DFT results

crystal & space group & method & remark & magnetic moment per atom [μB/atom] \\
\hline
cubic perovskite KBeH$_{3}$ & - & DFT-r2SCAN & - & 0.00 \\
hexagonal ScRuSi & - & DFT-r2SCAN & - & 0.00 \\
Cu3AsS4 & P-43m & DFT-r2SCAN & - & 0.00 \\
Sm$_{4}$Mn$_{3}$Sb$_{2}$O$_{6}$ & I4/mmm & DFT-r2SCAN & 4f moments left out & 0.00 \\
Cs$_{3}$MgH$_{5}$ & I4/mcm & r2SCAN+rVV10 & - & 0.00 \\
NaBa2Au3 & Cmmm & DFT-r2SCAN & - & 0.00 \\
Sr$_{2}$Au$_{2}$GaSi & P-6m2 & DFT-r2SCAN & - & 0.00 \\
Ca(N3)2 & Fddd & r2SCAN+rVV10 & - & 0.00 \\
TiCo$_{2}$Rh & P4/mmm & DFT-r2SCAN & - & 0.70 \\
Ba2SbTe2F3 & Aem2 & rev-vdW-DF2 & - & 0.00 \\
tin(IV) dichloride difluoride & Immm & rev-vdW-DF2 & - & 0.00 \\
TlScO2 & Pmn21 & DFT-r2SCAN & - & 0.00 \\
aluminium orthovanadate & P4$_{2}$/mmc & DFT-r2SCAN & - & 0.00 \\
LiPd$_{2}$Zn & Fm-3m & DFT-PBEsol & - & 0.00 \\
KSnCl3 & R3c & DFT-r2SCAN & - & 0.00 \\
CdSnSCl2 & Cmcm & DFT-r2SCAN & - & 0.00 \\
Ti2CO & R-3m & DFT-r2SCAN & - & 0.00 \\
AgBe3AlS5 & P31m & DFT-r2SCAN & - & 0.00 \\
titanium diphosphide & Pnma & DFT-PBEsol & - & 0.00 \\
NaAlF4 & C2 & DFT-PBEsol & - & 0.00 \\
Li$_{2}$TeCl$_{6}$ & P-31m & vdW-DF-cx & - & 0.00 \\
TiRh$_{2}$Be & Fm-3m & DFT-r2SCAN & - & 0.00 \\
RbKO & R-3m & r2SCAN+rVV10 & - & 0.00 \\
LiMg$_{3}$InAl & P4mm & DFT-r2SCAN & - & 0.00 \\